Simulation summary

Within r²SCAN+rVV10, the (114) surface of HgCd3Te4 (P-4m2) (ending in HgCd3Te4 over HgCd3Te4, from the bulk band edges) is found to have an EA of 4.67 eV.

Within r²SCAN+rVV10 with HSE06 band edges, In vacancy in AgCd2InS4 (I-42m) (remark: further charges may be stable) is found to have a (0/1−) thermodynamic transition level above the valence band edge of 0.94 eV, a (0/1−) thermodynamic transition level below the conduction band edge of 0.82 eV, a (1−/2−) thermodynamic transition level above the valence band edge of 1.47 eV, a (1−/2−) thermodynamic transition level below the conduction band edge of 0.29 eV, a (2−/3−) thermodynamic transition level above the valence band edge of 1.60 eV and a (2−/3−) thermodynamic transition level below the conduction band edge of 0.16 eV.

A (1 1 0)-oriented surface of orthorhombic zinc gallate (ZnGa2O4) (No. 74) (terminated by half a plane of Ga over ZnGaO4) was studied in r2SCAN, where its outward shift δz of outer Ga atoms with respect to mid-slab equals -0.85 Å.

rhombohedral MgZr2N (0001) (No. 166) (terminated by Mg over Zr) was studied in r2SCAN, where its workfunction equals 3.98 eV.

Y vacancy diffusion in YAP (yttrium orthoaluminate) (ion charge: 3, path: the easiest) was studied in HSE06 on a learned potential's paths, where its migration barrier equals 3.98 eV.

The dilute limit of La doping in hcp zirconium was studied in r2SCAN (remark: it replaces Zr), where its solution energy E_sol (elemental solute reference) equals 0.77 eV, its ΔH_sol at saturation equals 0.77 eV, its change in volume on solute incorporation equals 8.9 Å³ per solute atom and its maximum binding energy between the solute and a neighbouring vacancy equals 0.48 eV.

The Mg vacancy in orthorhombic ordered Mg0.75Zn0.25O (No. 65) (Wyckoff position 2a (0, 0, 0)) was studied in HSE06, where its (2+/1−) thermodynamic transition level above the valence band edge equals 0.60 eV, its (2+/1−) thermodynamic transition level below the conduction band edge equals 4.68 eV, its (1−/2−) thermodynamic transition level above the valence band edge equals 1.01 eV and its (1−/2−) thermodynamic transition level below the conduction band edge equals 4.28 eV.

Within r²SCAN with HSE06 band edges, Ni at the Mg position in orthorhombic Mg2CdS3 (No. 43) (Wyckoff position 8a (0, 0, 0)) (remark: further charges may be stable) is found to have a (1+/0) thermodynamic transition level above the valence band edge of 0.87 eV, a (1+/0) thermodynamic transition level below the conduction band edge of 2.70 eV, a (0/1−) thermodynamic transition level above the valence band edge of 3.00 eV and a (0/1−) thermodynamic transition level below the conduction band edge of 0.58 eV.

VCl3 (P-1) was studied in r²SCAN+U+rVV10, where its E_exfol equals 12.4 meV/Å^2, its energy per atom required to isolate a layer from the bulk equals 50 meV/atom, its ionisation energy I of the free-standing layer equals 7.26 eV and its E_vac − E_CBM (monolayer) equals 5.72 eV.

Within r²SCAN with HSE06 band edges, F at the O position in trigonal AlSnSbO6 (No. 163) (in the growth environment that most promotes this defect) is found to have a defect formation energy at the valence band maximum (q = +1) of -2.00 eV and a defect formation energy at the valence band maximum (q = 0) of 1.53 eV.

H at an interstitial site in cubic ordered CdTe0.75Se0.25 (No. 215) was studied in HSE06, where its (1+/0) thermodynamic transition level above the valence band edge equals 1.43 eV and its (1+/0) thermodynamic transition level below the conduction band edge equals 0.01 eV.

A (0 0 1)-oriented surface of monoclinic barium thiocyanate (Ba(SCN)2) (No. 15) (terminated by N over C) was studied in r2SCAN, where its E_surf equals 0.20 J/m^2.

BaAl4Sb2O12 (I4/m) was studied in r2SCAN, where its first-neighbor distance r(Al–O) equals 1.86 Å, its first-neighbor distance r(Sb–O) equals 1.95 Å and its first-neighbor distance r(Ba–O) equals 2.73 Å.

Within r²SCAN with HSE06 band edges, As at the P position in monoclinic cobalt diphosphide (CoP2) (No. 14) (site 4e, (x, y, z) = (0.34, 0.63, 0.13), μ limit with the lowest defect E_form) is found to have a defect formation energy at the valence band maximum (q = 0) of 0.11 eV.

Within r2SCAN, rhombohedral SrSn3 (0001) (No. 166) (terminated by Sr over 3 Sn) is found to have a workfunction of 3.30 eV.

Li on Hg's site in Cu2HgSiTe2Se2 (C2) was studied in HSE06, where its (0/1−) thermodynamic transition level above the valence band edge equals 0.02 eV and its (0/1−) thermodynamic transition level below the conduction band edge equals 0.82 eV.